Simulation summary

## Ru (#194), step running along [1-210] that results from misorientation towards (10-10) on the (10-11) surface, vicinal surface: (40-43), unreconstructed, step height: one layer, terrace width: 18.2 Å, terrace termination: short d_12, edge termination: 2nd lowest PBEsol energy, min. CN: 6 (Ru)
r2SCAN+rVV10 on rescaled PBEsol geometries results
remark: run without spin, though a magnetic state lies lower; such dipoles came out smaller than the few measured ones
electric dipole moment of one repeat length of step (positive for work function change ΔΦ < 0): 0.328 D

## NiAl (#221), [010]-oriented step edge on the aluminum-terminated (100) face, (301) vicinal, 8.6 Å terraces, step height 1 layer, no reconstruction, 2nd-lowest-energy edge termination (PBEsol, midpoint μ), min. CN = 6 at Al, Al excess 0.5 atoms/period vs bulk + terraces
LDA on rescaled PBEsol geometries results
remark: such dipoles came out smaller than the few measured ones
electric dipole moment of one repeat length of step (positive for work function change ΔΦ < 0): -0.114 D

## Mo (#229), step running along [0-11] that results from misorientation towards (100) on the (211) surface, no reconstruction, monolayer-high, from the (12 5 5) vicinal surface with 15.3 Å wide terraces
r2SCAN+rVV10 on rescaled PBEsol geometries results
remark: such dipoles came out smaller than the few measured ones
electric dipole moment of one repeat length of step (positive for work function change ΔΦ < 0): 0.163 D

## NiSi2, B step edge (close-packed, triangular microfacet) on the (111) face, fluorite structure, unreconstructed, full Si-Ni-Si trilayer termination, stoichiometric single-layer step on vicinal (110), terrace width 4.4 Å, most stable edge in PBEsol at midpoint chemical potentials, lowest-coordinated edge atom 6-fold Ni
r2SCAN+rVV10 on rescaled PBEsol geometries results
remark: such dipoles came out smaller than the few measured ones
electric dipole moment of one repeat length of step (positive for work function change ΔΦ < 0): 0.003 D

## Cu (#225), B step edge (close-packed, triangular microfacet) on the (111) face, no reconstruction, monolayer-high, from the (331) vicinal surface with 5.1 Å wide terraces
LDA on rescaled PBEsol geometries results
remark: such dipoles came out smaller than the few measured ones
electric dipole moment of one repeat length of step (positive for work function change ΔΦ < 0): 0.134 D

## CoSi2, [11-2]-oriented open step edge on the (111) face, fluorite structure, unreconstructed, full Si-Co-Si trilayer termination, single-layer step on vicinal (132), terrace width 7.5 Å, most stable edge in PBEsol at midpoint chemical potentials, lowest-coordinated edge atom 5-fold Si, 1 excess Si per period relative to bulk and terraces
RPBE on rescaled PBEsol geometries results
remark: such dipoles came out smaller than the few measured ones
electric dipole moment of one repeat length of step (positive for work function change ΔΦ < 0): 0.265 D